Compound & Symmetry & System & Functional & Remark & Result \\
\hline
ordered Mg$_{0.5}$Zn$_{0.5}$O & Pmc2$_1$ & N$_{\mathrm{O}}$, an ordered alloy, on the 2a site with 2 Mg + 2 Zn neighbours at a mean 1.98 Å & DFT (r2SCAN) & - & shortest N–O bond length, q = +3 1.28 Å; off-center distance of the N dopant, charge state +3 0.73 Å; shortest N–Zn bond length, q = +1 1.98 Å; off-center distance of the N dopant, charge state +1 0.12 Å; shortest N–Zn bond length, q = 0 1.95 Å; off-center distance of the N dopant, charge state 0 0.11 Å \\
cubic indium(III) oxide & - & N$_{\mathrm{O}}$ & DFT (r2SCAN) & this charge state isn't settled & shortest N–O bond length, q = +5 1.27 Å; off-center distance of the N dopant, charge state +5 2.03 Å \\
dysprosia (Dy$_2$O$_3$) & Ia$\bar{3}$ & N$_{\mathrm{O}}$ & DFT (r2SCAN) & - & shortest N–O bond length, q = +4 1.36 Å; off-center distance of the N dopant, charge state +4 2.17 Å \\